HSE06 run on IScTe (Pmmn, no. 59) finished: computed electronic band gap = 1.40 eV
r2SCAN run on B2Ru3Ti (Pm, no. 6) finished: V/N = 11.4 Å3/atom
r2SCAN run on Ge2Si (P-3m1) finished: formation energy from the elements = 0.01 eV/atom
r2SCAN run on ScRh2As2 (I4/mmm) finished: decomposition energy (negative if stable) = 236 meV/atom
PBEsol+DMFT at 600 K with a fixed double counting run on Nb3Mn3GeSiB (P-6), double counting: fixed, bands: pbesol, kelvin: 600 finished: spectral weight on magnetic ions normalised to the total at the poorer edge of the DMFT energy gap, assigned 0 if there is no gap or a broad band sets it = 0.00 %
the RPA on the spins' coupling (on r2SCAN+U's orbitals) run on CrCuF8 (Cmcm, no. 63) finished: energy of antiparallel relative to parallel spins in the random phase approximation = -25 meV per magnetic atom, EFM − E_AFM for the lowest antiparallel configuration (RPA) = 25 meV per magnetic atom
r2SCAN run on CoSiTi2VZn (Pmmn, no. 59) finished: formation energy from the elements = -0.43 eV/atom
r2SCAN run on MgO3Si (Pnma, no. 62) finished: shear modulus = 77 GPa, Young's modulus E = 201 GPa [measured: shear modulus 184.2 GPa (perovskite (GdFeO3 type), Hill average); MgO3Si (phase not stated): Young's modulus 90 GPa (ceramic)]
r2SCAN+rVV10 run on AlSnAsO4 (R3m) finished: magnetic moment per atom = 0.00 μ_B/atom
r2SCAN run on Al3Au2Si5 (P21/m, no. 11) finished: decomposition energy (negative if stable) = 65 meV/atom, density of states at the Fermi level = 0.17 per eV per atom
r2SCAN+rVV10 run on AlBiV3 (R-3m, no. 166) finished: density = 7.45 g/cm3, decomposition energy (negative if stable) = 284 meV/atom, cohesive energy Ec = 4.15 eV/atom, density of states at the Fermi level = 0.54 per eV per atom
r2SCAN run on N2TaZn (Pmmn, no. 59) finished: V/N = 14.7 Å3/atom
r2SCAN, quasi-harmonic to first order run on As3HfTi4 (Pnma, no. 62) finished: thermal expansion coefficient along the c axis at 300 K calculated with r2SCAN = 6.7 10⁻⁶/K
r2SCAN run on C7Hf8N4Ta4 (P3m1, no. 156), (01-11) surface finished: E_surf = 1.83 J/m²
r2SCAN run on B2Fe (P63/mmc, no. 194) finished: K0 = 263 GPa
GW (G0W0 from r2SCAN) run on In6MgNa8S16Ti (R-3m, no. 166), start: r²SCAN finished: computed electronic band gap = 1.50 eV
r2SCAN run on CaO3Zn2 (P3m1, no. 156) (remark: the magnetic order is undecided) finished: maximum local magnetic moment = 0.20 μ_B, saturation magnetization = 0.01 T, abs(P(EF)) = 71 %, E(lowest non-FM order) − E(FM) = 4 meV per magnetic atom
HSE06 run on BaGeO2 (Cmcm) finished: computed minimum direct band gap = 1.42 eV, density = 5.00 g/cm3
r2SCAN+rVV10 run on As2Ba2BeMn2Te2 (P-4m2, no. 115), (116) surface finished: E_surf = 0.71 J/m²
r2SCAN+rVV10 run on CdAlSbTe (R3m) finished: magnetic moment per atom = 0.00 μ_B/atom
r2SCAN run on Ba4Ir2O12Zr (R-3m, no. 166) finished: shear modulus = 62 GPa, Young's modulus E = 159 GPa
r2SCAN run on CuScO (P3) finished: magnetic moment per atom = 0.00 μ_B/atom
HSE06 run on ClF5 (I4, no. 79) finished: computed electronic band gap = 5.41 eV
r2SCAN+U run on Cr6Li5O12 (C2/c, no. 15) (remark: the magnetic order is undecided) finished: maximum local magnetic moment = 2.38 μ_B, saturation magnetization = 0.00 T, abs(P(EF)) = 0.00 %, E(lowest non-FM order) − E(FM) = -27 meV per magnetic atom